single gas-phase pair of neutral Ca and As atoms, lowest electronic state found, relative to the separate atoms by scalar-relativistic MP2 (remark: not checked against measurements) => interaction energy (1.1 Å apart) 75.46 eV, interaction energy (1.2 Å apart) 49.64 eV, interaction energy (1.3 Å apart) 32.99 eV, interaction energy (1.4 Å apart) 22.26 eV, interaction energy (1.5 Å apart) 15.25 eV, interaction energy (1.6 Å apart) 10.54 eV
single gas-phase pair of neutral Li and Ru atoms, lowest electronic state found, relative to the separate atoms by scalar-relativistic PBE0 (remark: not checked against measurements) => interaction energy (0.1 Å apart) 8969.3 eV, interaction energy (0.125 Å apart) 6180.6 eV, interaction energy (0.15 Å apart) 4471.4 eV, interaction energy (0.2 Å apart) 2617.8 eV, interaction energy (0.25 Å apart) 1700.0 eV, interaction energy (0.3 Å apart) 1158.1 eV
single gas-phase pair of neutral F and Ta atoms, lowest electronic state found, relative to the separate atoms by scalar-relativistic LDA (remark: not checked against measurements) => interaction energy (0.5 Å apart) 945.9 eV, interaction energy (0.6 Å apart) 511.2 eV, interaction energy (0.7 Å apart) 281.9 eV
single gas-phase pair of neutral Na and Kr atoms, lowest electronic state found, relative to the separate atoms by scalar-relativistic LDA (remark: not checked against measurements) => interaction energy (1.1 Å apart) 52.01 eV, interaction energy (1.2 Å apart) 37.20 eV, interaction energy (1.3 Å apart) 26.67 eV, interaction energy (1.4 Å apart) 18.95 eV, interaction energy (1.5 Å apart) 13.32 eV, interaction energy (1.6 Å apart) 9.277 eV
single gas-phase pair of neutral P and Zn atoms, lowest electronic state found, relative to the separate atoms by scalar-relativistic PBE0 (remark: not checked against measurements) => interaction energy (1.8 Å apart) 1.239 eV, interaction energy (2 Å apart) 0.122 eV, interaction energy (2.2 Å apart) -0.307 eV
single gas-phase pair of neutral Zn and Br atoms, lowest electronic state found, relative to the separate atoms by scalar-relativistic Hartree-Fock (remark: not checked against measurements) => interaction energy (0.25 Å apart) 10660.7 eV, interaction energy (0.3 Å apart) 6993.9 eV, interaction energy (0.35 Å apart) 4620.1 eV, interaction energy (0.4 Å apart) 3194.8 eV, interaction energy (0.45 Å apart) 2302.6 eV, interaction energy (0.5 Å apart) 1678.3 eV
single gas-phase pair of neutral Xe and Os atoms, lowest electronic state found, relative to the separate atoms by scalar-relativistic r2SCAN (remark: not checked against measurements) => interaction energy (0.9 Å apart) 515.6 eV, interaction energy (1 Å apart) 328.6 eV, interaction energy (1.1 Å apart) 212.6 eV
single gas-phase pair of neutral S and Mo atoms, lowest electronic state found, relative to the separate atoms by scalar-relativistic PBE0 (remark: not checked against measurements) => interaction energy (0.5 Å apart) 1244.9 eV, interaction energy (0.6 Å apart) 716.3 eV, interaction energy (0.7 Å apart) 440.8 eV, interaction energy (0.8 Å apart) 278.9 eV, interaction energy (0.9 Å apart) 176.0 eV, interaction energy (1 Å apart) 109.8 eV